First-principles data

When C4H3RuO4P (space group Cc) is calculated with M06-2X, the theoretical electronic band gap is 6.95 eV.

When Ni3FeS4 (space group I-42m) is calculated with HSE06, the theoretical electronic band gap is 0.00 eV.

We ran HSE06 on ZrTi2Se2Te4 (space group P3m1) (-1.6% biaxial strain in the (0001) plane) and found that its theoretical electronic band gap is 0.00 eV.

When Ba3Hf2S7 (space group I4/mmm) is calculated with HSE06, the theoretical electronic band gap is 1.47 eV.

We ran M06 on PbHg2Zn2Se5 (lead mercury zinc selenide) (space group R3m) and found that its theoretical electronic band gap is 1.28 eV.

When intermetallic ZrPd5Ga (space group P4/mmm) (+2% uniaxial strain along [001]) is calculated with HSE06, the theoretical electronic band gap is 0.00 eV.

We ran r2SCAN on TaNbO5 (tantalum niobium oxide) (space group Cm) (remark: doubtful: it relaxed to a cell whose proportions differ from the given one's by over 8%) and found that its theoretical electronic band gap is 3.26 eV.

When intermetallic CuIrAl10 (space group Pmmm) (+4.5% shear strain between [010] and [001]) is calculated with r2SCAN, the theoretical electronic band gap is 0.00 eV.

When AsCl3 (space group R-3) (at 3 GPa) is calculated with HSE06+D3, the theoretical electronic band gap is 4.48 eV.

When Mg4ScSe5 (magnesium scandium selenide) (space group I4/mmm) is calculated with HSE06, the theoretical electronic band gap is 0.00 eV.

When PdCd (space group Pm-3m) is calculated with PBEsol+SOC, the theoretical electronic band gap is 0.00 eV.

We ran HSE12s on C5H6N2S5 (space group P-1) and found that its theoretical electronic band gap is 1.88 eV.

When BaYO6I (space group P312) is calculated with r²SCAN+SOC, the theoretical electronic band gap is 2.89 eV.

We ran r2SCAN on RuPt4NiSi4 (space group Amm2) (on the lattice of RuPt4NiGe4) and found that its theoretical electronic band gap is 0.00 eV.

When Ge6SSe4Te (space group Cm) (at 1.5 GPa) is calculated with HSE06, the theoretical electronic band gap is 0.45 eV.

We ran PBEsol on InWN3 (indium tungsten nitride) (space group Pmc2_1) (on the lattice of YWN3) and found that its theoretical electronic band gap is 0.63 eV.